Simulation summary

## Al$_{13}$Ga$_8$Mg$_2$Sr$_8$Li$_8$SiN$_{31}$ in P1
r²SCAN results
formation energy: -1.08 eV per atom

## MnFeVSb2(PO4)6 in R3
r²SCAN+U results
formation energy: -2.27 eV per atom

## Fe$_4$Na$_3$O$_8$ in P$\bar{1}$
r²SCAN+U+rVV10 results
formation energy: -1.68 eV per atom

## Bi$_2$AgY$_6$ in P$\bar{6}$2m
r²SCAN results
formation energy: -0.59 eV per atom